First-principles data

Compound; Space group; Functional; Remark; Density [g/cm³]
Sr₅As₃H; P6₃/mcm; r2SCAN+rVV10; -; 4.52
Ba2Pd4In3Bi; P-4m2; r2SCAN meta-GGA; -; 8.27
Ba4La2RuSbO12; C2/m; r2SCAN meta-GGA; -; 6.48
Th3Co3Sb4; I-43d; r2SCAN meta-GGA; -; 10.1
Ga₄PdIr₃; P4/mmm; r2SCAN meta-GGA; elastically unstable; 14.2
WInMnO₆; P4₂nm; r2SCAN+U; -; 7.15
La3NiRu; Pmmn; r2SCAN meta-GGA; -; 7.34
Al₂Y₆O; Fm3̄m; r2SCAN meta-GGA; -; 4.58
SnGaF₄; C2/m; r2SCAN meta-GGA; -; 4.59
RhAsO4; Cmmm; r2SCAN meta-GGA; -; 6.75
Ca(AsF6)2; I-42d; r2SCAN meta-GGA; -; 2.94
BaAgAsSe3; C2/m; r2SCAN+rVV10; -; 5.53